Computed values

DFT (PBE) predicts that Mg6S3Te2Se [P31m] (remark: doubtful) has a hole conductivity effective mass (directional harmonic mean) of 0.551 m_e.
PBE+U gives CsNa7Ni2O6 [C2/m, no. 12] a net magnetization of 0.00 μ_B/atom.
DFT (PBEsol) gives zirconia (ZrO2) [P4_2/nmc, no. 137] ([001] axis strained by +1%, remaining dimensions unchanged) a calculated bandgap energy of 4.03 eV. When unstrained ZrO2 (tetragonal, P42/nmc) is measured, the band gap is 5.8 eV.
DFT (PBE) gives NbTi3Si4 [Pmmm, no. 47] (remark: doubtful: it includes the strain energy of another functional's geometry) a heat of formation of -0.48 eV atom⁻¹.
DFT (PBE) predicts that X1-LSO has a conduction-band effective mass of 0.46 m_e.
DFT (PBEsol) predicts that GeSi4C5 [R3m] (on the lattice of SnSi4C5) has a nearest-neighbor distance averaged over all atoms of 1.940 Å and an average nearest-neighbor distance at the 4-coordinate Ge site of 1.987 Å.
PBE+U predicts that Cu3CrF7 [C2/c, no. 15] has a largest local spin magnetic moment μ_spin of 2.910 μB.
DFT (PBE) predicts that Pt8GeSi3 [P2/m, no. 10] has a heat of formation of -0.58 eV atom⁻¹.
DFT (PBEsol) gives Ni2ZnO4 [I4_1/a, no. 88] a mass per unit volume of 6.047 g/cm3, a nearest-neighbor distance averaged over all atoms of 1.908 Å, an a-axis lattice constant of 5.797 Å, a c lattice constant of 8.066 Å and an average nearest-neighbor distance at the 4-coordinate Ni site of 1.907 Å.
DFT (PBEsol) gives VSi5C5Sn [Cm, no. 8] a heat of formation of 0.19 eV atom⁻¹.
PBE+D3 predicts that half-Heusler LiCdP [F-43m] has a conduction-band effective mass of 0.08 m_e.
DFT (PBEsol) gives Ba2SnPbO6 [P4/mmm, no. 123] ((100) biaxial strain, ε = -3%) (remark: doubtful) a N(E) within ~0.2 eV of E_F of 0.017 states/eV per atom.